Calculations on Ta₂CoAl₄ (Cm) with PBEsol+SOC yield an average DOS within approximately ±0.2 eV of the Fermi level of 0.556 states/eV per atom, a max. atomic spin moment ms of 0.483 μ_B and a maximum on-site orbital magnetic moment (absolute value) of 0.044 μ_B. Calculations on Mn3Fe2Co2 (Cm) with EV93 yield an average DOS within approximately ±0.2 eV of the Fermi level of 1.321 states/eV per atom, a spin polarization ratio near the Fermi energy of 11.71 % and a max. atomic spin moment ms of 2.341 μ_B. Calculations on MoCo₃SiGe₃ (P1) (at 7.5 GPa) with DFT (r2SCAN) yield an average DOS within approximately ±0.2 eV of the Fermi level of 0.742 states/eV per atom. With DFT (PBEsol), we obtain for Co₄Cu₅ (I4/mmm) (on the lattice of Pd4Cu5) an average DOS within approximately ±0.2 eV of the Fermi level of 1.010 states/eV per atom, a spin polarization ratio near the Fermi energy of -68.03 % and a max. atomic spin moment ms of 1.768 μ_B. With hybrid DFT (HSE06), we obtain for ScTaMoIr (F-43m) an average DOS within approximately ±0.2 eV of the Fermi level of 0.881 states/eV per atom, a mean Fermi speed of 3.651 10⁵ m/s, a shear modulus (VRH average) of 93.35 GPa, a Young's modulus E in the Hill approximation of 244.7 GPa, an elastic tensor component C11 of 380.9 GPa and an elastic tensor component C12 of 133.0 GPa. With DFT (r2SCAN), we obtain for Fe₂Al₃ (I4/mmm) (remark: doubtful) an average DOS within approximately ±0.2 eV of the Fermi level of 0.841 states/eV per atom. With hybrid DFT (HSE06), we obtain for FeCo₂Ni (I-4m2) (-1.6% biaxial strain in the (001) plane) an average DOS within approximately ±0.2 eV of the Fermi level of 0.346 states/eV per atom, a spin polarization ratio near the Fermi energy of -44.71 % and a max. atomic spin moment ms of 3.180 μ_B. Calculations on LaYP₂ (R-3m) with r2SCAN+rVV10 yield an average DOS within approximately ±0.2 eV of the Fermi level of 0.059 states/eV per atom. Calculations on Hf₂PdN (Cmcm) (+3% uniaxial strain along [100], other dimensions held) with DFT (PBEsol) yield an average DOS within approximately ±0.2 eV of the Fermi level of 0.638 states/eV per atom, an E_strained − E_unstrained of 11.60 meV/atom and a uniaxial stress (tension positive) of 8.236 GPa. With DFT (PBEsol), we obtain for Ca₅Au₄Cd (P4/mmm) (remark: doubtful) an average DOS within approximately ±0.2 eV of the Fermi level of 0.642 states/eV per atom. Calculations on Cd₂Sn₂Se₃Te (P4mm) with DFT-LDA yield an average DOS within approximately ±0.2 eV of the Fermi level of 0.167 states/eV per atom. With hybrid DFT (HSE06), we obtain for La₄InSbSe₂ (P2/m) an average DOS within approximately ±0.2 eV of the Fermi level of 0.270 states/eV per atom.